Simulation summary

PbSnPBi [No. 160], P = 3 GPa | GGA-PBE | density of electronic states g(E) within roughly 0.2 eV on either side of the Fermi level 0.352 states/eV per atom
Cd3PBi [No. 67] | GGA-PBEsol | density of electronic states g(E) within roughly 0.2 eV on either side of the Fermi level 0.366 states/eV per atom
CsCl-type PdMg | r²SCAN | density of electronic states g(E) within roughly 0.2 eV on either side of the Fermi level 0.414 states/eV per atom | Fermi velocity averaged over the Fermi surface 6.728 10⁵ m/s
ZrTaNb2N4 [No. 156], +2.4% biaxial strain parallel to (0001) | LAK | density of electronic states g(E) within roughly 0.2 eV on either side of the Fermi level 0.270 states/eV per atom
WVSe2Te2, 2D slab | GGA-PBEsol | density of electronic states g(E) within roughly 0.2 eV on either side of the Fermi level 0.490 states/eV per atom
HgSnSe3 [P3m1] | PBE+D3(BJ) | density of electronic states g(E) within roughly 0.2 eV on either side of the Fermi level 0.517 states/eV per atom
Sn2HgSeTe2 [No. 164], -1.5% biaxial strain in (0001), no Poisson relaxation | GGA-PBE | density of electronic states g(E) within roughly 0.2 eV on either side of the Fermi level 0.406 states/eV per atom | mean biaxial stress (tension positive) -1.591 GPa
CuTiO2 [No. 166] | PW91 | density of electronic states g(E) within roughly 0.2 eV on either side of the Fermi level 0.567 states/eV per atom | Fermi velocity averaged over the Fermi surface 2.996 10⁵ m/s